Simulation summary

[revPBE] Sr₄SiIBr₃ (P4̄3m): calculated largest Eg near the Fermi energy = 0.401 eV, calculated E_LUMO − E_HOMO = 0.401 eV
[LDA] ordered Ga₀.₇₅Al₀.₂₅As (112̄0) surface (R3m), 4.0 Å film: ionisation energy = 5.4 eV
[revTPSS] ScGaMgO4 (R3m), (11-20) surface, 6.7 Å film: ionisation energy = 5.8 eV
[PBEsol] ZrGe (Pnma), (100) surface, 14.0 Å film: mean nearest-neighbour (NN) spacing = 2.658 angstrom, extent of the slab's atomic coordinates along the surface normal = 12.31 angstrom, min. internuclear distance = 2.591 angstrom